Computed values

[PBEsol+DMFT] tetragonal Co2ZrP2 (I4/mmm): largest lasting moment of a d shell in the paramagnet = 0.274 μB, largest instantaneous moment of a d shell = 1.341 μB, mass enhancement of the quasiparticles = 1.450